DFT results

formula	space group	system	functional	remark	result
FeSi	Pm-3m	+2% biaxial strain in the (110) plane, other dimensions held	GGA-PBEsol	doubtful	mean magnitude of the group velocity on the Fermi surface 1.653 10⁵ m/s
SrLaZnIn	F-43m, cubic	-	MACE-MPA-0 (machine-learned potential)	-	lowest zone-centre optic mode frequency (negative when imaginary) 62.66 cm^-1